Simulation summary

Calculations on anti-site disordering in TiSi (Pnma, #62) (long-range order parameter 0.90, where 1 is ordered and 0 random) with DFT (PBEsol) yield a typical distance from Si to the nearest Si of 2.39 Å, a typical distance from Si to the nearest Ti of 2.54 Å and a typical distance from Ti to the nearest Ti of 3.10 Å. Calculations on Co(cyclo[CCHCHCHCH]) adsorbed on Si-terminated CoSi2(111) precovered with 2.0 Co(Cp) per nm² (1.49 nm² cell) with rev-vdW-DF2 yield a shortest bond from adsorbate Co to surface Si of 2.42 Å, a shortest bond from adsorbate Co to surface Co of 2.67 Å, a shortest bond from adsorbate C to surface Si of 1.93 Å, a longest Co-C bond length within the adsorbate of 2.14 Å and a longest C-C bond length within the adsorbate of 1.45 Å. Calculations on anatase TiO2 with 1 Al for Ti and 1 interstitial H in 16 formula units (lowest arrangement found, stress-free, space group P1) with DFT-LDA (remark: not checked against measurements) yield a calculated band gap of 2.1 eV. With transition-state theory on r2SCAN+rVV10, we obtain for the reaction O-H* + Ru(cymene)(chd) → O-Ru(chd)(cymene·H)* (Ru(cymene)(chd) = (1,3-cyclohexadiene)(p-cymene)ruthenium) at a full inhibitor layer of acetic acid (bound by AcOH + OH* → C2H3O2* + H2O; 3.4 per nm²) on amorphous SiO<sub>2</sub> with 4.1 OH per 100 Å² of surface (1.45 nm² cell, gas at 10 Pa) (remark: not checked against measurements; an unconfirmed saddle; one patch of a glass that a learned potential made; the slab has a lower form; with estimated vibrations) a log10 of the prefactor of the reaction from the adsorbed state in s⁻¹ (250 °C) of 12.2 and a log10 of the rate constant of the reaction from the adsorbed state in s⁻¹ (250 °C) of -14.0. With non-spin-polarized r2SCAN+rVV10//rev-vdW-DF2 in VASP, we obtain for splitting of CH<sub>2</sub>CNH* into CH<sub>2</sub>CN* and H* on the TaSi<sub>2</sub>(10-12) facet (remark: the same calculation in rev-vdW-DF2 missed its lab check; these minima needn't be the lowest) a forward barrier from the local minimum just before the transition state of 1.328 eV and a reverse barrier from the local minimum just after the transition state of 0.703 eV. With hybrid DFT (HSE06), we obtain for a molybdenum dopant on a lead site (MoPb) in Pb<sub>2</sub>ZrTiO<sub>6</sub> (R3m, #160) (on the 3a site with 9 O neighbours at a mean 2.77 Å) (remark: a lower state may be missing; a further charge may be stable) a highest stable charge of 4 e. With hybrid DFT (HSE06), we obtain for a vacancy of In in zinc-blende InP (F-43m) (net spin 1 μB at charge -2 and 0 μB at charge -3) (remark: such values missed their lab check) a relaxation energy (charge -2, from the geometry of charge -3) of 0.27 eV, a Huang Rhys factor (charge -2, from the geometry of charge -3) of 22, an effective phonon energy (charge -2, along the -2/-3 configuration coordinate) of 11 meV, a relaxation energy (charge -3, from the geometry of charge -2) of 0.44 eV, a Huang Rhys factor (charge -3, from the geometry of charge -2) of 33 and an effective phonon energy (charge -3, along the -2/-3 configuration coordinate) of 13 meV. Calculations on the gas-phase reaction Zn(acac)2(NHMe2) → Zn(acac)2 + HNMe2 (acac: acetylacetonato) with a collision-limit estimate on ωB97M(2)//PBE0-D3(BJ) (remark: not checked against measurements; at the collision or kT/h limit) yield a log10 of an upper bound on the high-pressure rate constant in s⁻¹ (400 °C) of 13.1. Calculations on LaPd<sub>2</sub>Ga<sub>2</sub> (P4/nmm, #129) (r2SCAN structure) with LAK (remark: a lower, magnetic state may exist) yield a product ρλ of resistivity and mean free path (constant mean free path, along a) of 9.64 ×10⁻¹⁶ Ω m², a product ρλ of resistivity and mean free path (constant mean free path, along c) of 36.4 ×10⁻¹⁶ Ω m² and a product ρλ of resistivity and mean free path (constant mean free path, from the conductivity's mean over directions) of 12.8 ×10⁻¹⁶ Ω m². Calculations on an Si_Hf–V_O pair at the 180° domain wall lying in the (010) plane of the polar o-phase (Pca2₁) of Hf<sub>0.5</sub>Zr<sub>0.5</sub>O<sub>2</sub> (with the tetragonal pattern reversed and the polar layers in register, which is locally Pbca, cations ordered in planes that alternate along c, charge 0, defect at (0, 0, 0) and (0.25, -0.25, -0.25) of the non-polar parent's cell, 3-fold O site, one defect per 53 Å² of wall, wall moving with oxygen crossing the cation plane) with PBEsol on r2SCAN+rVV10 geometries (remark: not checked against measurements) yield a barrier for the same area of wall without the defect of 0.729 eV. Calculations on the aqueous cleavage of the Si-C bond of Si(CH2SiH3)(OH)2-CH2SiH3 (a cluster model of SiC or SiCO) by water (helped by H2PO4⁻) (3 further explicit waters, etchant at 1 mol/L, dissociative path) with PBE0-D3(BJ)/SMD//B3LYP-D4 (remark: this method missed its lab check; the change with temperature is unreliable) yield a log10 of the Eyring rate per bond in s⁻¹ (80 °C, 1 mol/L of etchant) of -9.7 and a log10 of the Eyring rate per bond in s⁻¹ (160 °C, 1 mol/L of etchant) of -7.4. Calculations on substitutional fluorine (FC) in C (Fd-3m, #227) (charge -2, spin 1/2, about Cs symmetry, nucleus: C with 4 C at 1.52 to 1.55 Å, 2.31 Å from the atom with the most spin) with hybrid DFT (HSE06) yield an isotropic ¹³C hyperfine coupling a of 48.3 MHz, an axial ¹³C hyperfine coupling b (A∥ = a + 2b) of 4.33 MHz, a net spin on the atom (in its Voronoi cell) of 0.038 electrons, a net s spin on the atom (in its PAW sphere) of 0.007 electrons and a net p spin on the atom (in its PAW sphere) of 0.021 electrons. Calculations on the fluorine-on-oxygen substitutional defect in Ga<sub>2</sub>O<sub>3</sub> (amorphous) (at an O site originally bonded to Ga at 1.82 Å, Ga at 1.91 Å, Ga at 1.95 Å) with HSE06 (relaxed in HSE06) (remark: a learned potential made the glass; not checked against measurements; one site in one model; the ion has left its site, so it's more like an interstitial near a neutral vacancy) yield a transition level below conduction band (+1/-1) of -0.32 eV. Calculations on ferromagnetic Ni(111) with one Ni atom at a depth of 4.0 Å replaced by In with r2SCAN+rVV10 on rescaled rev-vdW-DF2 geometries (remark: the same calculation in rev-vdW-DF2 missed its lab check on pure metals) yield a substitution energy (In taken from gaseous InH3 minus 3/2 H2, Ni returned to ferromagnetic solid Ni) of -1.57 eV. Calculations on the reaction B-O + H2O → B-OH + H-O of one molecule with one B-O bond in Si<sub>28</sub>B<sub>6</sub>P<sub>4</sub>O<sub>75</sub> model of BPSG with three B and two P for every 14 Si (at one 1.37 Å bond picked as typical, with the attacked B bonded to 3 O, and the leaving O to 1 B and 1 Si at an angle of 138° to the bond) with rev-vdW-DF2 on r2SCAN+rVV10 geometries (remark: the same calculation in r2SCAN+rVV10 missed its lab check on reaction energies; the glass is a bond-switching model) yield a reaction energy (from the free gas and the empty glass, negative if favourable) of -0.13 eV. With ωB97M-V//PBE0-D3(BJ), we obtain for the gas-phase reaction GeCl(OH)3 → Ge(OH)3 + Cl a bond dissociation enthalpy at 298 K of 400.1 kJ/mol, a Gibbs energy of reaction at 298 K and 1 bar of 359 kJ/mol, a Gibbs energy of reaction at 500 K and 1 bar of 330 kJ/mol and a Gibbs energy of reaction at 700 K and 1 bar of 301 kJ/mol.